O vacancy near the interface of SiO2 on the polar faces of 4H-SiC, 4.0 Å from interface 1 on the amorphous SiO2 side, Si-face (0001) 4H-SiC/SiO2 interface, bonded to 2 Si atoms by DFT-HSE06 (remark: one site in one model; one charge is only metastable; this method missed its lab check; includes rebonding) => optical charge-transition level from charge +1 to 0, relative to the 4H-SiC VBM 2.64 eV, E(q = 0, geometry of q = +1) − E(q = 0, relaxed geometry) 2.88 eV, mass-weighted atomic displacement on charge capture or emission, ΔQ (+1/0) 11.4 amu^½ Å